DFT results

At the r2SCAN level, ZrAuAl [P-6m2] shows a 400–700 nm absorption cross section per volume of a sphere in water in the small-particle limit of 14 μm²/μm³ and a 700–1350 nm absorption cross section per volume of a sphere in water in the small-particle limit of 5.0 μm²/μm³.